| Crystal | Space group | System | Functional | Remark | Result |
|---|---|---|---|---|---|
| cubic perovskite BaMoO3 | Pm-3m, #221 | double counting: following, bands: pbesol, kelvin: 600 | PBEsol+DMFT at 600 K with no U on the anions | - | DMFT magnetic-ion character of the band-edge states (lesser of the two edge values, 0 if there is no gap or a broad band defines it) 0.00 % |
| Ba2MnO4 | I4/mmm, #139 | - | r2SCAN+U | - | calculated density 6.38 g/cm^3; ΔE vs. competing phases 27 meV per atom |
| (100)-oriented Sc3RuC4 surface | Immm, #71 | - | r²SCAN | - | electron work function 3.55 eV |
| Cu3Co3Te2O12 | I213, #199 | - | r2SCAN+U | - | magnetization M 0.15 μB/atom |
| (133)-oriented Ca2ZnGe3 surface | Fddd, #70 | - | r²SCAN | - | electron work function 3.91 eV |
| MnCo2 | P-3m1 | - | r²SCAN | - | largest local moment 3.40 μ_B; μ0M 2.37 T; Fermi-level spin polarization magnitude 50 %; FM stabilisation energy against the most favourable competing order 190 meV per magnetic atom |
| NiCuAl | P-3m1, #164 | - | r²SCAN | - | magnetization M 0.00 μB/atom |
| Rb2AlH5 | P4/mmm, #123 | - | r²SCAN | - | average H2 desorption energy for complete release 0.99 eV per molecule; total releasable H2 content by weight 2.48 % |
| Y5Sn2Bi2 | Cmce | - | r2SCAN+rVV10 | the magnetic order is undecided | largest local moment 0.10 μ_B; μ0M 0.05 T; Fermi-level spin polarization magnitude 60 %; FM stabilisation energy against the most favourable competing order 3 meV per magnetic atom |
| LaRhPdGe2 | P4/nmm, #129 | - | the RPA on formation and cohesion (on r2SCAN's orbitals) | - | formation energy E_f at the RPA level -0.87 eV/atom |
| Li2CuO2 | Immm, #71 | double counting: following, bands: pbesol, kelvin: 600 | PBEsol+DMFT at 600 K | - | DMFT magnetic-ion character of the band-edge states (lesser of the two edge values, 0 if there is no gap or a broad band defines it) 34 % |
| (001)-oriented Cs2V4O9 surface | I-42d, #122 | - | r²SCAN | - | γ_surf 0.24 J/m² |